transition-state theory on HSE06-D3(BJ)//r2SCAN+rVV10 run on α-cristobalite SiO2(101) slab with 4.9 single Si–OH groups per square nanometer of surface, reaction O-H* + SiHMe(OEt)2 → O-SiHMe(OEt)* + EtOH (first ligand exchange), simulation cell of area 1.63 nm² (remark: r2SCAN+rVV10 missed its lab check on barriers) finished: log10 of the rate constant of crossing the barrier in s⁻¹ (from the adsorbed state, 100 °C) = -2.4, log10 of the rate constant of crossing the barrier in s⁻¹ (from the adsorbed state, 200 °C) = 0.8, log10 of the rate constant of crossing the barrier in s⁻¹ (from the adsorbed state, 300 °C) = 2.9, log10 of the rate constant of crossing the barrier in s⁻¹ (from the adsorbed state, 400 °C) = 4.4